First-principles data

SrSc2S4 (space group Pnma), (111) surface by r²SCAN => surface energy per unit area 0.8 J/m²
AgInTeS (space group I212121), (102) surface by r²SCAN => surface energy per unit area 0.3 J/m²
CuCdAuSiTe4(110) surface (space group I-4, tetragonal) by r2SCAN+rVV10 => surface energy per unit area 0.5 J/m²
Sr5Ta2O10(010) surface (space group P2_1, monoclinic) by r²SCAN (remark: may be polar) => surface energy per unit area 1.4 J/m²
MoNiB2(001) surface (space group Pnma, orthorhombic), non-spin-polarized by r²SCAN => surface energy per unit area 2.5 J/m²
La3Mg7Tl4(011) surface (space group Immm, orthorhombic) by r²SCAN => surface energy per unit area 0.8 J/m²
Ra2Ta2O7(010) surface (space group Cmcm, orthorhombic) by r²SCAN => surface energy per unit area 0.3 J/m²
Tm5Al2O2(121) surface (space group Imma, orthorhombic) by r²SCAN => surface energy per unit area 1.1 J/m²